First-principles data

Task: estimate the MS2 result for In4AlP4As in R3m.
Answer: calculated band gap 1.0 eV

Task: estimate the optB88-vdW result for the (112̄0) face of B4 magnesium selenide (6.3 Å slab) (remark: doubtful: it includes the strain energy of another functional's geometry).
Answer: surface energy 0.6 J/m²

Task: estimate the PBE result for CoAgCu₃ in No. 44.
Answer: volume per atom 13 Å³ per atom

Q: What does r2SCAN give for Bi_V in HfVO₄ in No. 31 (1 out of 4) (remark: doubtful)?
A: The energy of substitution is 4.3 eV.

Q: What does PET-OMat-S (machine-learned potential) give for YIn₂Ga₉N₁₂ in No. 1?
A: The formation energy from the elements is -0.4 eV per atom.

Q: What does optB88-vdW give for the (010) face of CrTiHfN₃ in No. 44 (6.5 Å slab) (remark: doubtful: it includes the strain energy of another functional's geometry)?
A: The surface energy is 1.6 J/m².

Q: What does PBE+U give for Na2LiCu3Cl6 in P31m?
A: The volume per atom is 23 Å³ per atom.

Task: estimate the r2SCAN result for neutral Nᵢ in Ge₃Si₃N₈ in No. 146 (28-atom supercell).
Answer: net μ_spin per cell 1 μB and largest atomic spin magnetic moment 0.332 μB

Q: What does r2SCAN give for ZrScBC₂ in No. 63?
A: The calculated density is 4.768 g/cc, the average nearest-neighbor distance ⟨d_NN⟩ is 1.796 Å, the lattice parameter a is 4.718 Å, the b-axis length is 10.69 Å, the c-axis lattice parameter is 4.721 Å and the average distance from Sc to its 5 nearest neighbors is 2.338 Å.

Q: What does LDA give for neutral Cu_Ru in RuCuAl₄ in No. 166 (24-atom supercell)?
A: The electronic DOS in a window of about ±0.4 eV centered on the Fermi energy is 0.382 states/eV per atom.

Task: estimate the r2SCAN result for Y₂Al₄InGaN₈ in No. 12.
Answer: directional harmonic mean hole mass ⟨1/m_h*⟩⁻¹ 0.547 m0

Q: What does PBEsol give for Mg_Sb (site 4 of 4) in a sheet of Sb₄AsTe₄Br (12.5% Mg substitution)?
A: The thickness between the outermost atoms is 7.410 Å, the average distance from the dopant site to its 6 nearest neighbors is 2.995 Å and the change in the in-plane area per atom is -0.386 %.

Task: estimate the PBE result for the (112̄0) face of MgCdSSe in No. 156 (4.2 Å slab).
Answer: surface energy 0.3 J/m²

Task: estimate the HSE06 result for the (112̄0) face of TlAlPAs in No. 156 (6.2 Å slab).
Answer: calculated band gap 1.1 eV

Q: What does LDA give for As_P in Na₄HgP₂ in No. 166 (1 out of 8)?
A: The calculated largest spacing between adjacent energy levels near the Fermi level is 0.772 eV and the calculated energy of the lowest unoccupied state relative to the highest occupied state is 0.772 eV.

Q: What does PBE give for neutral Al_Ga in a sheet of InGa₂Al₃Te₆ (36-atom supercell) (remark: doubtful)?
A: The IP is 5.1 eV.